DFT results

Calculations on initially bare rutile GeO2(110), after replacing 2.8 O per nm² by S (1.07 nm² cell) with rev-vdW-DF2//r²SCAN+rVV10 (remark: sensitive to the slab's thickness) yield a change in vacuum level on surface modification, aligned to the potential in the slab interior of -0.12 eV.
Calculations on Si(111) terminated with 1 ML H (one per top Si atom) and carrying an extra 3.5 H/nm² (in-plane supercell area: 1.15 nm2) with r²SCAN+rVV10 (remark: a rebuilt layer, which a real surface needn't reach; this method missed its lab check on level shifts) yield a change in vacuum level on surface modification, aligned to the potential in the slab interior of 0.00 eV.
Calculations on initially bare tetragonal SrTiO3(001), TiO2-ended, after replacing 7.4 O per nm² by 2 Cl each (1.21 nm² cell) with rev-vdW-DF2//r²SCAN+rVV10 (remark: a rebuilt layer, which a real surface needn't reach) yield a change in vacuum level on surface modification, aligned to the potential in the slab interior of 1.10 eV.
With r²SCAN+rVV10, we obtain for F-substituted (3.0 N per nm², 3 F per N removed) GaN(10-10) with one F atop each top Ga and one H atop each top N (in-plane supercell area: 0.99 nm2) (remark: a rebuilt layer, which a real surface needn't reach) a change in vacuum level on surface modification, aligned to the potential in the slab interior of 0.40 eV.
With HSE06//r²SCAN+rVV10, we obtain for initially clean bixbyite Y2O3(111) with 1.5 O atoms per nm² each replaced by 2 Br (in-plane supercell area: 1.94 nm2) a change in vacuum level on surface modification, aligned to the potential in the slab interior of 1.06 eV.
Calculations on a restructured fluorinated (10-10)-oriented wurtzite ZnO surface with F, after exchanging 0.7 × 10¹⁴ O atoms/cm² for 2 F apiece (in-plane supercell area: 1.34 nm2) with rev-vdW-DF2//r²SCAN+rVV10 yield a change in vacuum level on surface modification, aligned to the potential in the slab interior of 0.02 eV.
With HSE06//r²SCAN+rVV10, we obtain for Ge(111) terminated with 1 ML H (one per top Ge atom) and carrying an extra 4.8 H/nm² (in-plane supercell area: 1.25 nm2) (remark: a rebuilt layer, which a real surface needn't reach; r2SCAN+rVV10 missed its lab check on level shifts) a change in vacuum level on surface modification, aligned to the potential in the slab interior of 0.06 eV.
With r²SCAN+rVV10, we obtain for H-covered bixbyite In2O3(111) (6.8 H/nm², initially bare) (in-plane supercell area: 1.78 nm2) (remark: a rebuilt layer, which a real surface needn't reach; electrons probably enter the slab's conduction band, so it's sensitive to the cell and method) a change in vacuum level on surface modification, aligned to the potential in the slab interior of -1.18 eV.